chlorine substituting for oxygen in amorphous InGaZnO4, at an O site originally bonded to In at 2.06 Å, Zn at 2.16 Å, In at 2.21 Å, In at 2.24 Å, Fermi level at the conduction band minimum, against ½Cl2 and ½O2; DD-PBE0 (remark: a learned potential made the glass; not checked against measurements; one site in one model; the ion has left its site, so it's more like an interstitial near a neutral vacancy; includes a lasting rearrangement of the glass); formation energy (charge -1) 2.25 eV
BH2 on Rh(111) with 7.0 preadsorbed Cl atoms per nm², simulation cell of 1.01 nm² in the surface plane; rev-vdW-DF2 (remark: this method missed its lab check on clean surfaces); formation energy (against BH3(g) and H2(g)) -1.54 eV; change in adsorption energy from the clean surface (positive if weaker) 0.75 eV
CH2C(O)CHC(CH)O adsorbed on Ru(0001) precovered with 3.9 O per nm², 1.02 nm² cell; RPBE//rev-vdW-DF2 (remark: the same calculation in rev-vdW-DF2 missed its lab check on clean surfaces); formation energy (against CH4(g), H2O(g) and H2(g)) 8.24 eV; change in adsorption energy from the clean surface (positive if weaker) 0.85 eV
Mo(111) with adsorbed CH2C(O)O; RPBE//rev-vdW-DF2 (remark: the same calculation in rev-vdW-DF2 missed its lab check); formation energy (against CH4(g), H2O(g) and H2(g)) 1.43 eV